First-principles data

Compound	Space group	System	Method	Remark	Result
CsCdBrCl2	P4/mmm	-	DFT (LDA)	doubtful: it includes the strain energy of another functional's geometry	ΔE_mix vs. Pm-3m CsCdCl3 and Pm-3m CsCdBr3 5.981 meV per atom
YPd5Al2 (100) surface	I4/mmm	10.2 Å film	MACE-MPA-0 (machine-learned potential)	-	surface energy 1.36 J/m²
YMoN3 (110) surface	P21/m	8.9 Å film	hybrid DFT (HSE06)	-	calculated Eg 2.41 eV
In7FeSe8	P3m1	close pair	rVV10	-	total spin magnetic moment of the cell 8 Bohr magnetons; maximum site-projected spin moment 3.285 Bohr magnetons; pair interaction energy (negative = attractive) 0.045 eV
Ca4IrCu	C2/c	neutral Cu vacancy, 24-atom cell, from the pure elements	r2SCAN+SOC	-	energy of formation 0.13 eV
Mg2ZrRh	P4mm	-	MS0	-	D(E) averaged from about 0.4 eV below to about 0.4 eV above EF 0.646 states/eV per atom
Cu6Al	R-3m	(11-20) surface, 6.5 Å film	DFT-PBEsol	-	surface energy 1.63 J/m²
CdC4N2H4Cl2 (100) surface	C2/m	17.3 Å film	DFT (r2SCAN)	-	calculated minimum direct energy gap 2.920 eV
SrCaY4O8	F-43m	-	LAK	-	ΔHf -3.68 eV per atom
Y3ScIn4	P4/mmm	-	DFT (r2SCAN)	-	D(E) averaged from about 0.2 eV below to about 0.2 eV above EF 0.510 states/eV per atom
LaTiGe3	P63/mmc	neutral La-site vacancy, 30-atom cell	optB88-vdW	-	D(E) averaged from about 0.4 eV below to about 0.4 eV above EF 0.453 states/eV per atom
YCu2Zn3	P6/mmm	Sc substituting for Y, 1 in 6	DFT-PBEsol	-	substitution energy 0.43 eV
Sc4PtNi3	R-3m	-	DFT-PBEsol	-	softest optical mode frequency at q = 0 (negative if unstable) 72.23 cm-1
HfSn2SiO8	Immm	neutral Sn-site vacancy, 24-atom cell, from the pure elements	DFT-PBEsol	doubtful	energy of formation 10.95 eV
PdAl2	Fm-3m	Ti substituting for Al, 1 in 32	DFT-PBEsol	doubtful	D(E) averaged from about 0.4 eV below to about 0.4 eV above EF 0.393 states/eV per atom
RuGa	P4/mmm	In substituting for Ga, under -1.5% of biaxial strain in the (001) plane, 25% In	DFT-PBEsol	-	lattice constant a 2.946 angstrom; c-axis length 3.165 angstrom; average nearest-neighbor distance at the 8-coordinate dopant site 2.616 angstrom; lattice volume change on a per-atom basis 4.204 %